With r2SCAN, we obtain for Cl substituting for O in beta-PbO2 in P42/mnm (1 in 16) a substitution energy E$_{sub}$ of 0.7 eV. With vdW-DF2, we obtain for a (11$\bar{2}$0)-oriented Co$_{3}$PtCu$_{3}$ surface in R3m (6.4 Å film) (remark: doubtful: it includes the strain energy of another functional's geometry) an E$_{surf}$ of 1.2 J/m^2. With r2SCAN, we obtain for the $\mathrm{Cd_{In}}$ defect in CoNi$_{2}$InSb in P$\bar{6}$m2 (1 in 6) an average DOS within approximately ±0.4 eV of the Fermi level of 0.783 states/eV per atom. With r2SCAN, we obtain for the $\mathrm{Si_{C}}$ defect in Y$_{2}$CS in P6$_{3}$/mmc (1 in 8) a unit cell dimension a of 3.756 angstrom, a unit cell dimension c of 12.97 angstrom, a mean dopant-site bond length (CN = 6) of 2.699 angstrom and a relative change in volume per atom of 3.004 %. When undoped SnO2 (rutile, P42/mnm) is measured, the band gap is 3.5 eV. With PBEsol, we obtain for Rh substituting for Sn in rutile SnO2 in P42/mnm (1 in 16) (remark: doubtful) a calculated maximum bandgap in the neighbourhood of the Fermi energy of 0.272 eV. With MS-PBEl, we obtain for Be substituting for Al (site 3 of 3) in Al6As5Sb in P-4m2 (1 in 12) a calculated maximum bandgap in the neighbourhood of the Fermi energy of 1.002 eV and a calculated energy gap between occupied and unoccupied states of 0.000 eV. With HSE12s, we obtain for a (10$\bar{1}$0) thin film of Rb$_{2}$O (about 14 Å thick, with Cs for the outermost Rb) a calculated E$_{g}$^dir of 1.176 eV. With PBEsol, we obtain for the $\mathrm{P_{S}}$ defect (site 3 of 5) in Mg$_{4}$Zn$_{4}$S$_{5}$Te$_{3}$ in P3m1 (1 in 15) (remark: doubtful) a M$_{tot}$ per cell of 0.244 μ_B and a highest spin magnetic moment among all atomic sites of 0.037 μ_B.